{"compound": "MnBa₂B₂O₆ (100) surface", "space_group": "C2/m, no. 12", "system": "12.5 Å film", "method": "HSE06", "remark": "not the ground state", "ionization potential [eV]": 3.79}